Simulation summary

Within vdW-DF-C09, a neutral Sn monovacancy (VSn) (site 2 of 2) in monoclinic HfZrSn$_2$S$_8$ (P2/m) (24-atom supercell, referenced to the pure elements) (remark: doubtful: it includes the strain energy of another functional's geometry) is found to have an E$_f$ of 4.50 eV.

Within DFT (PBEsol), neutral antisite Zn on the Rh sublattice (ZnRh) in tetragonal RhNiZn$_2$ (P4/mmm) (32-atom supercell, referenced to the pure elements) is found to have an E$_f$ of 0.87 eV.